DFT results

In5Ga3Se5S3 [P1], neutral Se-on-In antisite (site 5 of 5), 32-atom cell, from the pure elements
functional: optB86b-vdW
remark: doubtful: it includes the strain energy of another functional's geometry
formation energy E_f: 2.09 eV

ZrNb₂ [Fd3̄m], neutral Zr on the Nb site, Zr-rich case, periodic cell with 24 atoms
functional: TPSS
remark: doubtful: it includes the strain energy of another functional's geometry
formation energy E_f: 0.69 eV

In₃As₂Sb [P3m1], neutral As vacancy defect (site 1 of 2), 24-atom supercell, referenced to the pure elements
functional: MACE-MPA-0+D3(BJ) (machine-learned potential)
formation energy E_f: 1.44 eV

fluorite-type CoSi₂ [Fm3̄m], neutral Co vacancy defect, Co-rich case, periodic cell with 24 atoms
functional: PBE
formation energy E_f: 2.53 eV

Ge₃Si₃N₈ [P6̄], neutral N vacancy defect (next to 3 Ge), 28-atom supercell, referenced to the pure elements
functional: PBE
formation energy E_f: 2.62 eV

GeSi₁₁ [C2], neutral H in an interstitial position, Si-rich case, periodic cell with 36 atoms
functional: PBE
formation energy E_f: 1.50 eV

Cd2STe [P3m1], neutral Li interstitial, under -0.75% of biaxial strain in the (0001) plane (on the ordered crystal's own axes), 36-atom cell, from the pure elements
functional: PET-OMAD-S (machine-learned potential)
formation energy E_f: -0.81 eV

HfZrS₃Se [P3m1], neutral S vacancy defect (site 1 of 3), 24-atom supercell, referenced to the pure elements
functional: PBE+D3(BJ)
formation energy E_f: 4.35 eV

wurtzite CdS [P6₃mc], neutral F in an interstitial position, Cd-rich case, periodic cell with 36 atoms
functional: LDA
remark: doubtful: it includes the strain energy of another functional's geometry
formation energy E_f: -1.98 eV

HfSSe [Cm], neutral Se vacancy defect (site 3 of 3), 27-atom supercell, referenced to the pure elements
functional: r2SCAN+D3(BJ)
formation energy E_f: 4.00 eV

Cd₃S₂Se [P3m1], neutral S vacancy defect (site 1 of 2), 54-atom supercell, referenced to the pure elements
functional: PBEsol
formation energy E_f: 2.90 eV

FeB-type ZrSi, neutral Zr vacancy defect, Zr-rich case, periodic cell with 32 atoms
functional: PET-OMat-S (machine-learned potential)
formation energy E_f: 3.69 eV

InAl4Sb5 [Cm], neutral Al vacancy (site 1 of 4), 30-atom cell, from the pure elements
functional: revTPSS
remark: doubtful: it includes the strain energy of another functional's geometry
formation energy E_f: 2.46 eV

InGa₇As₈ [P1], neutral Ga vacancy defect (site 6 of 7), 32-atom supercell, referenced to the pure elements
functional: PBEsol+D3
remark: doubtful: it includes the strain energy of another functional's geometry
formation energy E_f: 2.99 eV

SnSiC2 [P3m1], neutral C interstitial, 36-atom cell, from the pure elements
functional: SevenNet-0 (machine-learned potential)
formation energy E_f: 1.66 eV

YB₆ [Pm3̄m], neutral C in an interstitial position, Y-rich case, periodic cell with 28 atoms
functional: PBE
formation energy E_f: 3.23 eV

SnSi₅C₆ [P31m], neutral C on the Si site (site 2 of 2), 36-atom supercell, referenced to the pure elements
functional: PBE+D3
remark: doubtful: it includes the strain energy of another functional's geometry
formation energy E_f: 3.27 eV

chalcopyrite LiInTe₂, neutral Li vacancy defect, 32-atom supercell, referenced to the pure elements
functional: LDA
remark: doubtful: it includes the strain energy of another functional's geometry
formation energy E_f: 2.86 eV

Sc2InGaO6 [P-3m1], neutral O vacancy (next to 3 Ga and 1 Sc), 30-atom cell, from the pure elements
functional: MACE-MPA-0 (machine-learned potential)
formation energy E_f: 3.89 eV

VW₂N₃ [Amm2], neutral W vacancy defect (site 1 of 2), 30-atom supercell, referenced to the pure elements
functional: PET-MAD-S 1.6 (machine-learned potential)
formation energy E_f: -2.41 eV

GeSnO₄ [P2₁/c], neutral Sn vacancy defect, 36-atom supercell, referenced to the pure elements
functional: MACE-MPA-0 (machine-learned potential)
formation energy E_f: 10.75 eV

SnSiO₄ [Cmmm], neutral Sn vacancy defect, biaxial ε_∥ = +1% on (001) ≡ {001}_tet, 24 atoms/cell, μ_i from the pure elements
functional: PBE
remark: doubtful: it includes the strain energy of another functional's geometry
formation energy E_f: 8.51 eV

Hf2SSeTe2 [P3m1], neutral Hf vacancy (3-fold site), 24-atom cell, from the pure elements
functional: LDA
remark: doubtful: it includes the strain energy of another functional's geometry
formation energy E_f: 4.65 eV

WC-type NbN, neutral N vacancy defect, Nb-rich case, periodic cell with 54 atoms
functional: r²SCAN
formation energy E_f: 2.06 eV